Compound & Symmetry & Method & Remark & Result & experimental value \\
\hline
orthorhombic TlI(111) deposited on cubic Si(111) & - & r²SCAN+rVV10 & - & shortest interatomic distance across the interface 2.58 Å & - \\
hexagonal MoS$_{2}$(0001) deposited on β-NaN$_{3}$(11-20) & - & r²SCAN+rVV10 & - & W$_{sep}$ 0.223 J/m2; shortest interatomic distance across the interface 3.10 Å; interface dipole barrier 0.0460 eV & - \\
BaCdO2 & P3121 & r2SCAN meta-GGA & - & modulus of rigidity 18 GPa; E 50 GPa & - \\
orthorhombic BaPd(010) deposited on tetragonal CdAs$_{2}$(110) & - & r²SCAN+rVV10 & - & shortest interatomic distance across the interface 2.58 Å; interface dipole barrier -1.47 eV & - \\
vertical ZrSe$_{2}$/MoSeTe heterostructure of monolayers & - & r²SCAN+rVV10 with HSE06 band edges & unreliable, as it has next to no gap; this method failed a lab check: barrier for holes & E$_{v}$(MoSeTe) - E$_{v}$(ZrSe$_{2}$) 0.796 eV & - \\
hexagonal TaSi$_{2}$(10-10) deposited on cation-ordered rock-salt Li$_{3}$NbO$_{4}$(110) & - & r²SCAN+rVV10 & this method failed a lab check: work of separation & W$_{sep}$ 1.51 J/m2 & - \\
tetragonal CuInS$_{2}$(101) covered by trigonal BeF$_{2}$(10-10) & - & r²SCAN+rVV10 with HSE06 band edges & - & E$_{v}$(BeF$_{2}$) - E$_{v}$(CuInS$_{2}$) -5.91 eV; E$_{c}$(BeF$_{2}$) - E$_{c}$(CuInS$_{2}$) 3.97 eV & - \\
body-centered tetragonal In(101)/hexagonal MoS$_{2}$(0001) Schottky contact & - & r²SCAN+rVV10 with HSE06 band edges & this method failed a lab check: a barrier's change between two metals on one substrate & electron injection barrier 0.389 eV; hole injection barrier 1.06 eV & - \\
trigonal Se(10-10) deposited on orthorhombic BaI$_{2}$(101) & - & r²SCAN+rVV10 & - & W$_{sep}$ 0.250 J/m2; shortest interatomic distance across the interface 3.38 Å; interface dipole barrier -0.282 eV & - \\
cubic Si(110) covered by cubic CsPbF$_{3}$(110) & - & r²SCAN+rVV10 with HSE06 band edges & - & E$_{v}$(CsPbF$_{3}$) - E$_{v}$(Si) -1.01 eV; E$_{c}$(CsPbF$_{3}$) - E$_{c}$(Si) 0.632 eV & - \\
InAs/InAs0.8125P0.1875 on InAs(001) & - & HSE06 + SOC & - & E$_{c}$(InAs$_{0.8125}$P$_{0.1875}$) - E$_{c}$(InAs) 0.0819 eV; E$_{v}$(InAs) - E$_{v}$(InAs$_{0.8125}$P$_{0.1875}$) 0.0474 eV; calculated energy gap of InAs 0.300 eV; calculated energy gap of InAs$_{0.8125}$P$_{0.1875}$ 0.429 eV & - \\
tetragonal InGaP$_{2}$(100) [zincblende (110)] covered by orthorhombic MoO$_{3}$(100) & - & r²SCAN+rVV10 with HSE06 band edges & - & E$_{v}$(MoO$_{3}$) - E$_{v}$(InGaP$_{2}$) -2.95 eV; E$_{c}$(MoO$_{3}$) - E$_{c}$(InGaP$_{2}$) -1.53 eV & - \\
Sr$_{2}$LaSi$_{4}$ & Immm, No. 71 & r2SCAN meta-GGA & - & modulus of rigidity 42 GPa; E 101 GPa & - \\
tetragonal BaS$_{3}$(100) deposited on tetragonal SnO$_{2}$(110), lattice match 2 & - & r²SCAN+rVV10 & - & W$_{sep}$ 1.44 J/m2; shortest interatomic distance across the interface 2.51 Å; interface dipole barrier -1.20 eV & - \\
InP/CdS on InP(110) & - & HSE06 + SOC & this method failed a lab check: barrier for electrons & E$_{c}$(CdS) - E$_{c}$(InP) -0.207 eV & the interface of CdS with InP: conduction band offset 0.56 eV (InP's edge is the higher) \\
α-Al(111)/tetragonal KInTe$_{2}$(100) Schottky contact & - & r²SCAN+rVV10 with HSE06 band edges & this method failed a lab check: a barrier's change between two metals on one substrate & electron injection barrier 0.150 eV; hole injection barrier 1.46 eV & - \\
Fm-3m LiCl(100) on P4mm BaTiO3(100) & - & r²SCAN+rVV10 & - & W$_{sep}$ 0.627 J/m2; shortest interatomic distance across the interface 2.00 Å; interface dipole barrier 0.517 eV & - \\
InGa$_{2}$N$_{3}$ & Cm, No. 8 & HSE06 with spin-orbit coupling where it matters, at 300 K & - & conduction-band DOS effective mass from HSE06 0.16 m0 & - \\
monoclinic CuAl(001) deposited on hexagonal YGa$_{2}$(0001) & - & r²SCAN+rVV10 & - & W$_{sep}$ 2.91 J/m2; shortest interatomic distance across the interface 2.58 Å; work function of CuAl minus that of YGa$_{2}$ 0.722 eV & - \\
Cd$_{3}$Te$_{2}$S & P3m1, No. 156 & HSE06 hybrid DFT & - & calculated direct band gap 0.98 eV; calculated E$_{gap}$ with SO coupling 0.68 eV & - \\
Cu(111) on WO3(−101) (monoclinic tungsten trioxide structure) & - & r²SCAN+rVV10 & - & interface spacing 1.44 Å & - \\
tetragonal CdSiAs$_{2}$(101) deposited on cubic BaZrO$_{3}$(110) & - & r²SCAN+rVV10 & - & W$_{sep}$ 0.665 J/m2; shortest interatomic distance across the interface 2.19 Å; interface dipole barrier 0.494 eV & - \\
cubic PdCu$_{3}$(111)/cubic C(111) Schottky contact & - & r²SCAN+rVV10 with HSE06 band edges & this method failed a lab check: a barrier's change between two metals on one substrate & electron injection barrier 4.48 eV; hole injection barrier 0.829 eV & - \\
tetragonal CuGaS$_{2}$(110) covered by cubic BN(110) & - & r²SCAN+rVV10 with HSE06 band edges & - & E$_{v}$(BN) - E$_{v}$(CuGaS$_{2}$) -1.73 eV; E$_{c}$(BN) - E$_{c}$(CuGaS$_{2}$) 1.88 eV & - \\